Calculated properties

GaIn5AsP2Sb3 [Pm] / PET-MAD-S 1.6 (machine-learned potential) / incompressibility 52 GPa
Na2Se [I4/mmm] / PBE / incompressibility 24 GPa